First-principles data

DFT (r2SCAN) predicts that monoclinic Sc₃Rh₇P₄ (space group C2/m, No. 12) has an unscreened Drude plasma energy of 2.90 eV, a lowest principal unscreened plasma frequency of 2.39 eV, a position of the lowest plasmon resonance of 21.10 eV, a percentage of solar radiation absorbed by an opaque slab of 46 %, a T_vis of a 10 nm film of 21 % and a spectral extent of optical hyperbolicity of 0.00 eV.
DFT (r2SCAN) predicts that tetragonal Mg₄Au₅Bi (space group P4/mmm, No. 123) has an unscreened Drude plasma energy of 6.40 eV, a lowest principal unscreened plasma frequency of 5.22 eV, a position of the lowest plasmon resonance of 9.35 eV, a −ε1/ε2 at 633 nm of 1.3, a percentage of solar radiation absorbed by an opaque slab of 20 % and a T_vis of a 10 nm film of 21 %.
DFT (r2SCAN) gives orthorhombic SrAg₃In₃ (space group Pmmn, No. 59) an unscreened Drude plasma energy of 4.62 eV, a lowest principal unscreened plasma frequency of 3.99 eV, a position of the lowest plasmon resonance of 10.10 eV, a −ε1/ε2 at 633 nm of 0.91, a percentage of solar radiation absorbed by an opaque slab of 28 % and a T_vis of a 10 nm film of 27 %.
DFT (r2SCAN) predicts that Y4RhSe2S (space group P2/m) has an unscreened Drude plasma energy of 2.90 eV, a lowest principal unscreened plasma frequency of 2.54 eV, a position of the lowest plasmon resonance of 12.06 eV, a percentage of solar radiation absorbed by an opaque slab of 58 %, a T_vis of a 10 nm film of 48 % and a spectral extent of optical hyperbolicity of 0.00 eV.
DFT (r2SCAN) predicts that Heusler Co₂TiAl (space group Fm3̄m, No. 225) has an unscreened Drude plasma energy of 3.90 eV, a position of the lowest plasmon resonance of 16.67 eV, a percentage of solar radiation absorbed by an opaque slab of 50 %, a T_vis of a 10 nm film of 20 % and an interband ε2 averaged over 800–2500 nm of 10.
DFT (r2SCAN) gives Ni2AgAl3 (space group P4/mmm) an unscreened Drude plasma energy of 6.98 eV, a position of the lowest plasmon resonance of 17.09 eV, a percentage of solar radiation absorbed by an opaque slab of 38 %, a T_vis of a 10 nm film of 28 %, a spectral extent of optical hyperbolicity of 0.00 eV and an interband ε2 averaged over 800–2500 nm of 7.0.
DFT (r2SCAN) predicts that tetragonal Rh₅AgIn₄ (space group P4/mmm, No. 123) has an unscreened Drude plasma energy of 4.13 eV, a lowest principal unscreened plasma frequency of 3.68 eV, a position of the lowest plasmon resonance of 12.00 eV, a −ε1/ε2 at 633 nm of 0.13, a percentage of solar radiation absorbed by an opaque slab of 43 % and a T_vis of a 10 nm film of 28 %.
r²SCAN+rVV10 gives rocksalt PrP an unscreened Drude plasma energy of 1.79 eV, a position of the lowest plasmon resonance of 10.65 eV, a percentage of solar radiation absorbed by an opaque slab of 64 %, a T_vis of a 10 nm film of 45 % and an interband ε2 averaged over 800–2500 nm of 12.
DFT (r2SCAN) predicts that Sr5Al9 (space group R-3m) has an unscreened Drude plasma energy of 3.16 eV, a lowest principal unscreened plasma frequency of 1.51 eV, a position of the lowest plasmon resonance of 12.04 eV, a percentage of solar radiation absorbed by an opaque slab of 41 %, a T_vis of a 10 nm film of 21 % and a spectral extent of optical hyperbolicity of 0.08 eV.
DFT (r2SCAN) predicts that tetragonal BaSr₂Mg₃ (space group P4/mmm, No. 123) has an unscreened Drude plasma energy of 3.80 eV, a lowest principal unscreened plasma frequency of 3.47 eV, a position of the lowest plasmon resonance of 7.92 eV, a −ε1/ε2 at 633 nm of 0.25, a percentage of solar radiation absorbed by an opaque slab of 37 % and a T_vis of a 10 nm film of 35 %.
DFT (r2SCAN) gives tetragonal Sr₅Pd₂Au (space group I4/mcm, No. 140) an unscreened Drude plasma energy of 2.37 eV, a lowest principal unscreened plasma frequency of 2.27 eV, a position of the lowest plasmon resonance of 7.45 eV, a −ε1/ε2 at 633 nm of 0.42, a percentage of solar radiation absorbed by an opaque slab of 43 % and a T_vis of a 10 nm film of 41 %.
DFT (r2SCAN) predicts that hexagonal Zr₁₀In₃Bi₃ (space group P6̄2m, No. 189) has an unscreened Drude plasma energy of 2.32 eV, a lowest principal unscreened plasma frequency of 1.93 eV, a position of the lowest plasmon resonance of 15.95 eV, a percentage of solar radiation absorbed by an opaque slab of 47 %, a T_vis of a 10 nm film of 23 % and a spectral extent of optical hyperbolicity of 0.00 eV.